formula	theory	remark	calculated Tauc-plot optical bandgap [eV]	real part of the refractive index at 633 nm
amorphous Si51Al34La15 oxynitride with 39% N	r2SCAN+U with HSE06's shift	a learned potential made the glass	4.808	1.861